Formula	Symmetry	Case	Theory	Remark	Result
ferroelectric orthorhombic ZrO$_2$	-	Ge incorporated on the Zr sublattice, in the growth that favours it most, with chemical potentials relative to the elements of -3.51 eV for Ge and -8.99 eV for Zr	r²SCAN with HSE06 band edges	not checked against measurements	formation energy at the VBM for charge state +2 -0.30 eV; formation energy at the VBM for charge state 0 1.47 eV; formation energy at the VBM for charge state -1 5.53 eV; formation energy at the VBM for charge state -2 9.08 eV; defect formation energy E^f for a mid-gap Fermi level 1.47 eV
Au	Fm$\bar{3}$m	O trapped at a vacancy, O next to 3 Au	r2SCAN	-	Bader charge on O -0.81 e; V$_{Bader}$(O) 11.6 Å³
HCl adsorption on GaN(10$\bar{1}$0) bearing Ga–OH and N–H terminations, one per top atom	-	coverage 1.01 per nm², reacted: split into Cl (unbound) and H (on O), 1 Cl-H bond opened	rev-vdW-DF2//r²SCAN+rVV10	not checked against measurements	reactive adsorption energy from the gas (negative if exothermic) -0.85 eV
the reaction H2* → 2 H* on Mo(110) precovered with 1.1 PhEt per nm²	-	1.75 nm² cell, PhEt: ethylbenzene	RPBE//rev-vdW-DF2	not checked against measurements; it may split as it lands	ΔE of reaction with adsorbates at infinite separation -0.97 eV
beta-Ga$_2$O$_3$	C2/m	N incorporated on the O sublattice neighboring a Ga vacancy defect, charge -1, spin 1/2, on the Ga site with 4 O at a mean 1.84 Å and the O site with 3 Ga at a mean 1.87 Å, about C1 symmetry, nucleus: Ga with 3 O at 1.83 to 1.88 Å and 1 N at 1.93 Å, 1.93 Å from the atom with the most spin	r²SCAN on HSE06 geometries	this charge is never the stable one	⁶⁹Ga nuclear quadrupole coupling eQV_zz/h 35.8 MHz; Voronoi atomic spin population ρ 0.003 electrons
amorphous In-Ga-Zn oxide (In:Ga:Zn = 1:2:1)	-	defect-free	r2SCAN	such values missed their lab check, which had only other elements; a learned potential made the glass	average absolute indium-115 quadrupole coupling constant C_Q (mean of 4 quenched samples) 207 MHz; mean absolute ¹¹⁵In quadrupolar coupling constant C_Q (minimum of 4 quenched samples) 195 MHz; site-averaged absolute QCC (C_Q) of In-115, maximum among 4 quenched structures 221 MHz; scatter (1σ) of the mean size of the quadrupole coupling C_Q of ¹¹⁵In (over 4 quenched samples) 14 MHz
Sb	Pm-3m	r2SCAN structure	r²SCAN + Boltzmann transport with a constant mean free path	this method missed its lab check; without dispersion, so weakly bound layers or chains may lie too far apart; the lattice has imaginary phonons at 295 K in one or more functionals; the bands' parts of the mean Hall coefficient nearly cancel, so unequal scattering could change even its sign	low-field ordinary Hall constant at 295 K (positive if hole-like) 0.194 ×10⁻¹⁰ m³/C
gas-phase dissociation Ru(OAc)⁺ → Ru + OAc⁺ (rearranged)	-	-	ωB97M-V//ωB97X-D3(BJ)	not checked against measurements; an atom's spin-orbit lowering may be too small	ΔE of dissociation at 0 K 4.14 eV
gas-phase reaction SbH2(OMe) → SbH + MeOH	-	-	PBE0-D3(BJ)	not checked against measurements	reaction enthalpy change, ΔH$_{rxn}$ (298 K) 92.8 kJ mol⁻¹; entropy of reaction at 298 K and 1 bar 141 J/(mol K)
a-In-Ga-O (In:Ga = 1:2) containing an O_i defect	-	at a site where it rests at charge 0 as a peroxide ion, with O bonded to Ga at 2.00 Å, In at 2.27 Å, and O bonded to Ga at 1.91 Å, Ga at 2.02 Å, Fermi level at the conduction band minimum, against ½O2	HISS	a learned potential made the glass; not checked against measurements, and a related check on crystals missed; one site in one model	energy required to form the defect in charge state 0 1.15 eV; energy required to form the defect in charge state -2 -1.85 eV
(100)-oriented surface of P21/c monoclinic Hf$_{0.5}$Zr$_{0.5}$O$_2$	-	with water at a chemical potential of -1.0 eV from a free molecule's energy at 0 K, lowest termination found	r²SCAN+rVV10	this method missed its lab check	surface energy 1.07 J/m²
BN	F$\bar{4}$3m	Mo incorporated on the B sublattice	DD-RSH-CAM	-	nearest-neighbour Mo–N distance, charge state -1 1.88 Å; magnitude of the Mo displacement from its lattice site for defect charge -1 0.12 Å